monoclinic SrMg3SnN4 [Cm], neutral vacancy on the N sublattice (site 4 of 4), supercell of 27 atoms; PBEsol; cell spin magnetic moment 0.906 μ_B; maximum local spin moment 0.047 μ_B
Mo4Ni3 [Cmmm], Fe substituting for Mo (15-fold site), 1 in 16; HSE06 (remark: doubtful: the cells may be in different spin or electronic states, so their differences needn't come from the stated change); density of states N(E) averaged over approximately E_F ± 0.4 eV 0.551 states/eV per atom
orthorhombic TaRuPtPd [Pmmm], neutral vacancy on the Ta sublattice, 32-site supercell, all Δμ = 0 relative to the elemental phases; BEEF-vdW (remark: doubtful: it includes the strain energy of another functional's geometry); E_form 3.32 eV
tetragonal Cr2Pd9Sb [P4/mmm], neutral vacancy on the Pd sublattice (site 1 of 4), supercell of 24 atoms; PBEsol; density of states N(E) averaged over approximately E_F ± 0.4 eV 0.956 states/eV per atom; spin polarisation in the vicinity of the Fermi level 49.62 %; cell spin magnetic moment 12.26 μ_B; maximum local spin moment 3.007 μ_B
rhombohedral SiSbTe3 [R-3]; optPBE-vdW; V/N 34.1 A^3/atom
ZrNbNO3 [P21]; HSE06; calculated largest energy gap near the Fermi level 3.767 eV; calculated HOMO-LUMO energy gap ΔE_HL 3.767 eV
(11-20) rhombohedral CoPt2Cu2 surface [R3m], 8.0 Å thick film; r²SCAN; density of states N(E) averaged over approximately E_F ± 0.2 eV 0.642 states/eV per atom; spin polarisation in the vicinity of the Fermi level -45.03 %; maximum local spin moment 2.173 μ_B
Ca3Cu2Ga9 [C2/m], neutral Ga vacancy (6-fold site), 28-atom cell, from the pure elements; r²SCAN+D3(BJ); E_form 1.27 eV
tetragonal SrPtAl2Si [I4mm], neutral Sr self-interstitial, 25-site supercell, all Δμ = 0 relative to the elemental phases; LDA (remark: doubtful: it includes the strain energy of another functional's geometry); E_form 3.93 eV
tetragonal tantalum arsenide [I41md], substitutional Cd impurity at the Ta site, doped with 10% cadmium; HSE06; calculated HOMO-LUMO energy gap ΔE_HL 0.000 eV
γ-silicon nitride, substitutional Mg impurity at the Si site (6-fold site), doped with 16.7% magnesium; vdW-DF2 (remark: doubtful: the moment doesn't fit the electron count, so bands are partly filled on this k-mesh); cell spin magnetic moment 1.657 μ_B; maximum local spin moment 0.196 μ_B
monoclinic Ga5Al2P7 [Cm], neutral P-on-Al antisite defect (site 1 of 2), 42-site supercell, all Δμ = 0 relative to the elemental phases; PBEsol; E_form 2.99 eV
orthorhombic VFe3 [Fmmm]; r²SCAN (remark: doubtful); magnetization M 1.44 μB per atom
trigonal ZnGa2GeO6 [P-3m1], neutral Ga-on-Zn antisite defect, 40-site supercell, all Δμ = 0 relative to the elemental phases; MACE-MPA-0 (machine-learned potential); E_form -2.04 eV
(100) tetragonal PtNi4Cu4 surface [I4/mmm], 3.8 Å thick film; PBEsol; nearest-neighbor distance averaged over all atoms 2.389 Å; film thickness (nucleus to nucleus) 2.432 Å; shortest interatomic distance 2.319 Å
rhombohedral In3Ga2AlN6 [R3], substitutional Pb impurity at the Ga site (site 1 of 2), 1 of 4 replaced; PBEsol (remark: doubtful); calculated largest energy gap near the Fermi level 0.315 eV